r2SCAN+rVV10 with HSE06 band edges predicts that a S vacancy in AcBi3S6 (space group P2_1/m) (lattice site 2e (0.1, 0.25, 0.93), growth environment where the defect forms most readily) (remark: further charges may be stable) has a ΔEf(q = +2) with the Fermi energy at the VBM of -1.02 eV, a ΔEf(q = +1) with the Fermi energy at the VBM of 0.20 eV and a ΔEf(q = 0) with the Fermi energy at the VBM of 1.20 eV.
DFT (r2SCAN) gives a self-trapped hole (STH) in IrV3O9 (space group C2/c) a polaron self-trapping energy of 0.04 eV.
DFT (r2SCAN) predicts that a (0 0 1)-oriented Cu2Ga2SeS3 surface (space group C2) (S-terminated, with Ga beneath and, on the other side, Cu-terminated, with Se beneath) has an avg. surface energy γs of 0.54 J/m^2 and an average tensile surface stress (τ11 + τ22)/2 of 0.1 N/m.
hybrid DFT (HSE06) predicts that a Nd-on-Zn substitution in ZnZrNb2O8 (space group P2) (remark: further charges may be stable; 4f levels left out) has a (+/0) defect level above the top of the valence band of 4.20 eV and a (+/0) defect level below the bottom of the conduction band of 0.65 eV.
DFT (r2SCAN) predicts that the P–Y antisite pair in yttrium pentaphosphide (space group P2_1/m) (charge: 0) (remark: ends as another defect, in which an exchanged atom lies far from the site that it was given) has an E_f (close antisite pair) of 2.85 eV.
PBE0 gives a pair made of a Ti-on-In substitution and an In vacancy in bixbyite indium(III) oxide (space group Ia-3) (remark: the host may rearrange around Ti_In–v_In(+1)) a binding energy Eb for Ti_In (q = +1) + V_In (q = 0) → (Ti_In–V_In) (q = +1) (positive if bound) of 0.57 eV.
DFT (r2SCAN) gives a neutral Ti vacancy in ZrTi2N (space group Cmmm) (titanium chemical potential at its upper limit) a formation enthalpy of 3.90 eV.
hybrid DFT (HSE06) gives the (110) surface of Er2Si2O7 (space group C2/m) (ending in 2 O over Er, from the bulk band edges) (remark: 4f levels left out) an IP of 8.08 eV.
r2SCAN+rVV10 with HSE06 band edges predicts that a N-on-O substitution in Au(SeO3)Cl (space group P-1) (atomic position 2i: 0.09, 0.0, 0.68) has a ZPL position for hole capture by a center of charge -1 of 2.17 eV, a Franck–Condon shift for hole capture at charge -1 of 0.37 eV, an avg. phonon energy (h⁺ capture at q = -1) of 68 meV, a ΔEb (classical, nonradiative hole capture, q = -1) of 2.17 eV, a photoluminescence peak energy for radiative recombination of a valence-band hole with the defect in charge state -1 of 1.79 eV and a free-to-bound emission linewidth at 300 K (hole capture in charge state -1) of 0.40 eV.
hybrid DFT (HSE06) predicts that Cu on Zn's site next to Li on Zn's site in wurtzite ZnO (space group P63mc) (remark: Li_Zn probably holds its hole too weakly here) has a binding energy Eb for Fermi level in the middle of the gap (positive if bound) of 0.07 eV and a binding energy Eb for Fermi level at the conduction band minimum (positive if bound) of 0.07 eV.
DFT (r2SCAN) gives a (1 1 0)-oriented Ba2Cu2O5 surface (space group Pna2_1) (terminated by O (out of BaO), with Cu, Ba, half a plane of O, Ba (out of BaO) and BaO beneath, from the bulk band edges) an IP of 4.12 eV.
r2SCAN with HSE06 band edges gives Ca on the Zr site in orthorhombic calcium zirconate (remark: further charges may be stable) a number of singly occupied orbitals in the +2 charge state of 0.00, a number of singly occupied orbitals in the -1 charge state of 1 and a number of singly occupied orbitals in the -2 charge state of 0.00.